DFT results

zirconium tungsten silicide Zr2WSi2 (space group P4/mbm) | vdW-DF-cx | computed band gap 0.00 eV
LaScRu (space group P4/nmm) | MS-B86bl | computed band gap 0.00 eV
vanadium rhenium antimonide VReSb4 (space group Cm) | r2SCAN meta-GGA | computed band gap 0.00 eV
ordered AlAs0.25Sb0.75 (space group P-4m2), -2% strain applied along the [100] axis | GGA-PBEsol | computed band gap 0.70 eV
In2Ga3As4Sb (space group R3m) | HSE06 hybrid DFT | computed band gap 0.00 eV
TiPd2Cu (space group I4/mmm), on the lattice of HfPd2Cu | HSE06 hybrid DFT | computed band gap 0.00 eV
Te2SeSO8 (space group Cm) | r2SCAN meta-GGA | computed band gap 3.33 eV
Ba2MgCa intermetallic (space group Imm2) | HSE06 hybrid DFT | computed band gap 0.00 eV
Mg6HfO8 (space group Fm-3m), on the lattice of Mg6GeO8 | mBJ | computed band gap 7.09 eV
barium lanthanum palladium phosphide BaLaPd2P2 (space group P-3m1), pressure: 1.5 GPa | HSEsol+SOC | computed band gap 0.00 eV
Ca5B3O9F (space group Cm), pressure: 4 GPa | WC | computed band gap 4.44 eV
tetragonal SiS2 | DD-RSH-CAM | computed band gap 4.75 eV